r²SCAN gives HfZrTiNi2Pd2As4 in Pm a field gradient Vzz (Hf) of -4.74 ×10²¹ V/m², a field gradient's asymmetry (Hf) of 0.12, a quadrupole coupling size (Hf) of 386 MHz, a highest NQR line (Hf) of 82.6 MHz, a field gradient Vzz (Zr) of -4.88 ×10²¹ V/m² and a field gradient's asymmetry (Zr) of 0.84. r²SCAN gives Pt4GaAl3 in R3 a field gradient Vzz (Ga) of -3.12 ×10²¹ V/m², a field gradient's asymmetry (Ga) of 0.00, a quadrupole coupling size (Ga) of 12.9 MHz, a highest NQR line (Ga) of 6.44 MHz, a field gradient Vzz (Al) of -1.33 ×10²¹ V/m² and a field gradient's asymmetry (Al) of 0.15. r²SCAN gives TiMn3Pt12 in P4/mmm a field gradient Vzz (Ti) of -0.40 ×10²¹ V/m², a field gradient's asymmetry (Ti) of 0.00, a quadrupole coupling size (Ti) of 2.42 MHz and a highest NQR line (Ti) of 0.518 MHz. r²SCAN gives V7Al in Cmmm a field gradient Vzz (Al) of -0.79 ×10²¹ V/m², a field gradient's asymmetry (Al) of 0.21, a quadrupole coupling size (Al) of 2.80 MHz and a highest NQR line (Al) of 0.832 MHz. r²SCAN gives ZrRhPtCu in Pmmm a field gradient Vzz (Cu) of -2.69 ×10²¹ V/m², a field gradient's asymmetry (Cu) of 0.04, a quadrupole coupling size (Cu) of 14.3 MHz and a highest NQR line (Cu) of 7.17 MHz. r2SCAN+U gives Pb4Fe3O8Br in P4/mmm a field gradient Vzz (Br) of 8.26 ×10²¹ V/m², a field gradient's asymmetry (Br) of 0.00, a quadrupole coupling size (Br) of 61.7 MHz and a highest NQR line (Br) of 30.8 MHz. r2SCAN+rVV10 predicts that Cs2MnNp2S6 in C2/m has a field gradient Vzz (Cs) of -14.5 ×10²¹ V/m², a field gradient's asymmetry (Cs) of 0.03, a quadrupole coupling size (Cs) of 1.20 MHz, a highest NQR line (Cs) of 0.257 MHz, a field gradient Vzz (Mn) of 1.11 ×10²¹ V/m² and a field gradient's asymmetry (Mn) of 0.55. r2SCAN+rVV10 gives C32H28CuN4O8 in P-1 a field gradient Vzz (Cu) of -9.52 ×10²¹ V/m², a field gradient's asymmetry (Cu) of 0.07, a quadrupole coupling size (Cu) of 50.7 MHz and a highest NQR line (Cu) of 25.4 MHz. r²SCAN predicts that SrPdP in P-6m2 has a field gradient Vzz (Sr) of -3.54 ×10²¹ V/m², a field gradient's asymmetry (Sr) of 0.00, a quadrupole coupling size (Sr) of 26.1 MHz, a highest NQR line (Sr) of 4.36 MHz, a field gradient Vzz (P) of -3.85 ×10²¹ V/m² and a field gradient's asymmetry (P) of 0.00. r2SCAN+rVV10 gives C18H26CuN4O4 in P-1 a field gradient Vzz (Cu) of -6.23 ×10²¹ V/m², a field gradient's asymmetry (Cu) of 0.37, a quadrupole coupling size (Cu) of 33.1 MHz and a highest NQR line (Cu) of 17.0 MHz. r²SCAN gives Nb14RhSn in Cmmm a field gradient Vzz (Rh) of 1.30 ×10²¹ V/m², a field gradient's asymmetry (Rh) of 0.21, a field gradient Vzz (Sn) of -3.82 ×10²¹ V/m² and a field gradient's asymmetry (Sn) of 0.81. r²SCAN gives La2NiPdP2 in P-6m2 a field gradient Vzz (La) of -4.26 ×10²¹ V/m², a field gradient's asymmetry (La) of 0.00, a quadrupole coupling size (La) of 21.2 MHz, a highest NQR line (La) of 4.54 MHz, a field gradient Vzz (Ni) of 7.70 ×10²¹ V/m² and a field gradient's asymmetry (Ni) of 0.00.